First-principles data

According to transition-state theory on optB88-vdW//r2SCAN+rVV10, the reaction [C6H6N]* + HfCl4 → Cl* + [C6H6N]HfCl3 at a full inhibitor layer of aniline (bound by aniline + OH* → C6H6N* + H2O; 2.7 per nm²), less one molecule per cell, on amorphous MoO3 with 4.1 OH per nm² (a model of molybdenum's native oxide) (1.46 nm² cell, gas at 10 Pa) (remark: not checked against measurements; a structure isn't fully relaxed; no saddle was found; one patch of a glass that a learned potential made; the products lie above the transition state; with estimated vibrations) has a log10 of the site-normalized net reaction rate in s⁻¹ at 150 °C, with competing channels neglected of -10.6, a log10 of the site-normalized net reaction rate in s⁻¹ at 250 °C, with competing channels neglected of -5.3 and a log10 of the site-normalized net reaction rate in s⁻¹ at 350 °C, with competing channels neglected of -3.4.
At the harmonic transition-state theory on r2SCAN+rVV10//rev-vdW-DF2 level, the reaction Cu(iPr-amd)* → Cu* + iPr-amd* on Cu(111) (iPr-amd: N,N'-diisopropylacetamidinate) (remark: the same calculation in rev-vdW-DF2 missed its lab check on barriers) shows a log10 of the forward rate constant in s⁻¹ at 200 °C of 8.4, a log10 of the forward rate constant in s⁻¹ at 300 °C of 9.0, a log10 of the forward rate constant in s⁻¹ at 400 °C of 9.5, a log10 of the reverse rate constant in s⁻¹ at 300 °C, per site at unit coverages of 10.7 and a log10 of the reactive sticking coefficient at 300 °C of 0.0.
According to transition-state theory on ωB97M-V//r2SCAN+rVV10, the reaction [C4H9S]* + MoO2Cl2 → Cl* + [C4H9S]MoO2Cl at a full inhibitor layer of butanethiol (bound by BuSH + OH* → C4H9S* + H2O; 3.3 per nm²), less one molecule per cell, on a-HfO2 (6.7 OH/nm²) (1.19 nm² cell, gas at 10 Pa) (remark: not checked against measurements; one patch of a glass that a learned potential made; with estimated vibrations) has an E_a,des of the gaseous product at 400 °C (Arrhenius) of 1.24 eV and a decadic logarithm of the rate constant for release of the gaseous product from the surface in s⁻¹ at 400 °C of 10.6.
At the r2SCAN+rVV10 level, a surface Ga atom (bonded to 4 O, and to Cl of the adsorbate; 1.0 Å below the adsorbate-free surface's top heavy atom) beside the adsorbed product of the step O-H* + HfCl4 → O-HfCl3* + HCl on a-InGaZnO4 (6.9 OH/nm²) (coverage 0.86 per nm²) (remark: one small patch, and a learned potential made the glass; the surface is metastable, as it has a lower form; the product may have lower forms) shows a d_min(Ga–O) of 1.83 Å, a longest Ga–O bond length of 1.91 Å and a Ga–Cl bond length to the adsorbate of 2.61 Å.